Computed values

Within HSE06, PaDy3K3S8 in R-3m, no. 166 (remark: 4f levels left out) is found to have a calculated energy band gap of 1.8 eV.

Within r2SCAN, NiTa4P in I422, no. 97 is found to have a calculated energy band gap of 0.0 eV.

FrGdCdSe3 in Cmcm was studied in HSE06, where its calculated energy band gap equals 3.0 eV.

RuMg2La4Sr2O12 in I4/mmm, no. 139 was studied in r2SCAN, where its calculated energy band gap equals 0.0 eV.

Within HSE06, HfPm3Na3S8 in R-3m, no. 166 (remark: 4f levels left out) is found to have a calculated energy band gap of 2.7 eV.

PdAu2Te6 in P-31m was studied in HSE06, where its calculated energy band gap equals 0.0 eV.

V6Ga2N in I4/mmm was studied in r2SCAN, where its calculated energy band gap equals 0.0 eV.

Sn2Te3 in Pnma, no. 62 was studied in HSE06, where its calculated energy band gap equals 0.0 eV.

Within HSE06, Os2Mg4NaH13 in P63/mmc, no. 194 is found to have a calculated energy band gap of 4.5 eV.

Within r2SCAN, RhK2N2 in P-3m1, no. 164 is found to have a calculated energy band gap of 0.0 eV.

Within HSE06, Rb2MgSe2O6 in R-3m, no. 166 is found to have a calculated energy band gap of 6.1 eV.

SnCuLa3S7 in P63, no. 173 was studied in GW (G0W0 from r2SCAN), where its calculated energy band gap equals 3.0 eV.

V2P4S13 in P-1, no. 2 was studied in HSE06, where its calculated energy band gap equals 2.4 eV.

Within HSE06, SnAgHo in P63mc, no. 186 (remark: 4f levels left out) is found to have a calculated energy band gap of 0.0 eV.

Within r2SCAN, InAg5Mg4 in P4/mmm, no. 123 is found to have a calculated energy band gap of 0.0 eV.

Within HSE06, cubic cadmium peroxide is found to have a calculated energy band gap of 3.1 eV.

C26H26O8 in P-1, no. 2 was studied in HSE06, where its calculated energy band gap equals 3.9 eV.

Within HSE06, Tl6IBr5 in C2/m, no. 12 is found to have a calculated energy band gap of 2.7 eV.

Within HSE06, Cd(SH)Br in P63mc is found to have a calculated energy band gap of 3.6 eV.

Within HSE06, RbCsGeOSeS in C2/m, no. 12 is found to have a calculated energy band gap of 3.7 eV.

CuYSe2 in C2/m, no. 12 was studied in HSE06, where its calculated energy band gap equals 2.0 eV.

Within r2SCAN, Ru2NaRbO8 in P2/c, no. 13 is found to have a calculated energy band gap of 0.1 eV.

Within r2SCAN, Ca2Au3In in Fmmm is found to have a calculated energy band gap of 0.0 eV.

Mn2FrF6 in Fd-3m, no. 227 was studied in HSE06, where its calculated energy band gap equals 0.0 eV.